Within r2SCAN+rVV10, LiRhBi (Pnma) is found to have a calculated density of 9.08 g/cm^3, a formation energy with respect to competing phases of 88 meV/atom, an E_coh per atom of 3.64 eV/atom and a Fermi-level density of states of 0.52 per eV per atom.
Within r2SCAN, KAg2Cu3S3 (Cmcm, orthorhombic) is found to have a calculated density of 5.13 g/cm^3, a formation energy with respect to competing phases of 46 meV/atom and an E_coh per atom of 3.42 eV/atom.
Within r2SCAN, Mg2Zr (P4/nmm, tetragonal) is found to have a calculated density of 3.42 g/cm^3, a formation energy with respect to competing phases of 2 meV/atom, an E_coh per atom of 3.05 eV/atom and a Fermi-level density of states of 0.45 per eV per atom.
Within r2SCAN, DyNiB12 (F-43m) is found to have a calculated density of 5.25 g/cm^3, a formation energy with respect to competing phases of 171 meV/atom and a Fermi-level density of states of 0.14 per eV per atom.